DFT results

We ran r2SCAN+rVV10 on a 5-layer stack of InSe in AbbA CaaC AbbA BccB CaaC stacking (stacking sequence read from the bottom up, capital letters denote anions) (remark: not checked against measurements) and found that its average electrostatic potential at the atoms of layer 2 relative to those of layer 1 (layers numbered from the bottom) is 16.8 mV, its charge transfer (CT) in electrons from lower layer 1 to upper layer 2 is -0.46 ×10¹² cm⁻², its average electrostatic potential at the atoms of layer 3 relative to those of layer 2 (layers numbered from the bottom) is -0.4 mV, its charge transfer (CT) in electrons from lower layer 2 to upper layer 3 is 0.31 ×10¹² cm⁻², its average electrostatic potential at the atoms of layer 4 relative to those of layer 3 (layers numbered from the bottom) is -1.7 mV and its charge transfer (CT) in electrons from lower layer 3 to upper layer 4 is 0.31 ×10¹² cm⁻².